Calculated properties

With DFT (r2SCAN), we obtain for CsAuF4 [Immm] a dimensionless Fröhlich coupling strength for electrons of 15.2.